Calculated properties

## Ge replacing In near the interface of an amorphous HfO2 layer on amorphous In3GaZn2O8, 0.7 Å from interface 2 in a-In3GaZn2O8, coordinated by 6 O
TASK results
remark: one site in one model; shallow levels aren't counted
stable charge state q for any E_F in the a-In3GaZn2O8 gap: 1 e